DFT results

[PBEsol + Boltzmann transport with a constant mean free path] La-Co-Al compound LaCoAl4 (Pmma), r2SCAN-optimized geometry with lattice parameters b < c < a (remark: not checked against measurements): relative resistivity change in a transverse magnetic field (orbital effect, averaged over three axes, B times mean free path of 100 T nm) = 3.6 %, relative resistivity change in a transverse magnetic field (orbital effect, averaged over three axes, B times mean free path of 1000 T nm) = 90 %, longitudinal orbital MR ratio [ρ(B) − ρ(0)]/ρ(0) at Bℓ = 100 T nm, three-axis mean = 0.89 %, longitudinal orbital MR ratio [ρ(B) − ρ(0)]/ρ(0) at Bℓ = 1000 T nm, three-axis mean = 9.2 %